Computed values

rev-vdW-DF2 predicts that a Re cluster of 5 atoms on the Si(111) surface, each top Si site bearing a single CH₃ (most stable cluster geometry obtained, surface reaction not included) (remark: the same calculation in r2SCAN+rVV10 missed its lab check; rests on an intact structure that is metastable against reacting with the surface) has an energy gain per atom on clustering of isolated adatoms (positive if clustering is favourable) of 3.79 eV and a ΔE of fission into supported clusters of size 3 and 2 of 6.41 eV.